At the PBE0-D3(BJ)/SMD//B3LYP-D4 level, the aqueous cleavage of the Si-Si bond of SiF3-Si(GeH3)3 (a cluster model of SiGe) by OH⁻ (3 further explicit waters, etchant at 1 mol/L, associative path) (remark: this method missed its lab check) shows a Gibbs free energy barrier at 25 °C (largest rise from the reactants or any preceding minimum) of 57.2 kJ/mol and a log10(k_Eyring/s⁻¹) per bond at 25 °C with 1 mol/L etchant of 2.8.
At the DLPNO-CCSD(T)/CBS//B3LYP-D4 plus ωB97M-V/SMD solvation level, water-mediated scission of the Si-Si σ bond in SiH3-SiH3 in the aqueous phase (silicon cluster model) (microsolvated with 1 extra H2O, in neat H2O, adduct-free direct route) (remark: this method missed its lab check) shows a Gibbs free energy barrier at 25 °C (largest rise from the reactants or any preceding minimum) of 167.2 kJ/mol and a base-10 logarithm of the per-bond Eyring rate (s⁻¹) in neat water at 25 °C of -16.5.
At the PBE0-D3(BJ)/SMD//B3LYP-D4 level, the aqueous oxidation of the Si-Si bond of SiF3-Si(SiH3)2GeH3 (a cluster model of SiGe) by H2O2 (3 further explicit waters, etchant at 1 mol/L, multistep oxidation) (remark: this method missed its lab check) shows a Gibbs free energy barrier at 25 °C (largest rise from the reactants or any preceding minimum) of 42.2 kJ/mol and a log10(k_Eyring/s⁻¹) per bond at 25 °C with 1 mol/L etchant of 5.4.
According to LC-ωPBE-D3(BJ)/SMD//B3LYP-D4, the aqueous cleavage of the Si-H bond of SiH2(CH3)-H (a cluster model of hydrogen-rich SiC or SiCO) by HF (1 M etchant, +3 explicit H2O, direct reaction, no adduct formed) (remark: this method missed its lab check) has a Gibbs free energy barrier at 25 °C (largest rise from the reactants or any preceding minimum) of 97.9 kJ/mol and a log10(k_Eyring/s⁻¹) per bond at 25 °C with 1 mol/L etchant of -4.4.
At the r²SCAN-D4/SMD//B3LYP-D4 level, the aqueous cleavage of the Si-O bond of Si(OH)2-O in the ring Si(OH)2O(SiH2O)2 (a cluster model of strained SiO2) by two HF (3 more waters included explicitly, 1 mol dm⁻³ etchant with its components already associated, proceeds associatively, not by the lowest path found) (remark: this method missed its lab check) shows a Gibbs free energy barrier at 25 °C (largest rise from the reactants or any preceding minimum) of 50.2 kJ/mol.
At the ωB97M-V/SMD//B3LYP-D4 level, the cleavage of the Hf–O bond by H3PO4 in water for the Hf(OH)2F-OHf(OH)3 cluster model of HfO2 (3 additional explicit water molecules, 1 M etchant, pathway in which the metal first binds the incoming group) (remark: this method missed its lab check; the metal has fewer neighbors than in many solids, so may react far more easily than its film; the metal may hold too few waters; ωB97M-V's barriers on metals are below measured ones; forms with a further bridge, which can be much lower, were left out) shows a Gibbs free energy barrier at 25 °C (largest rise from the reactants or any preceding minimum) of 51.3 kJ/mol and a log10(k_Eyring/s⁻¹) per bond at 25 °C with 1 mol/L etchant of 3.8.
According to ωB97M-V/SMD//B3LYP-D4, Si-O scission of Si(CH2CH2CF3)(OH)2-OSiH3 by H2O in pure water, modelling a low-k film or a silane-derived monolayer (3 additional explicit water molecules, pure water, associative pathway, not the lowest one found) (remark: this method missed its lab check) has a Gibbs free energy barrier at 25 °C (largest rise from the reactants or any preceding minimum) of 103.9 kJ/mol.
According to LC-ωPBE-D3(BJ)/SMD//B3LYP-D4, the aqueous cleavage of the Ga-O bond of GaF2(H2O)-OGa(OH)2(H2O) (a cluster model of Ga2O3) by H3PO4 (3 further explicit waters, etchant at 1 mol/L, an alternative to the lowest path found, a path on which the metal first binds the new group) (remark: this method missed its lab check; the metal has fewer neighbors than in many solids, so may react far more easily than its film; the metal may hold too few waters; ωB97M-V's barriers on metals are below measured ones; forms with a further bridge, which can be much lower, were left out) has a Gibbs free energy barrier at 25 °C (largest rise from the reactants or any preceding minimum) of 39.3 kJ/mol.